{"compound": "TlHg2La", "space_group": "Fm-3m", "system": "neutral La-on-Hg antisite defect, simulation box of 32 atoms", "method": "r²SCAN", "average nearest-neighbor outward relaxation at the defect site [angstrom]": 0.145, "largest displacement of a host atom [angstrom]": 0.223}
{"compound": "GaMnMg2N4", "space_group": "Pmn2_1", "system": "neutral Ga-on-Mn antisite defect, simulation box of 32 atoms", "method": "r²SCAN", "average nearest-neighbor outward relaxation at the defect site [angstrom]": 0.142, "largest displacement of a host atom [angstrom]": 0.158}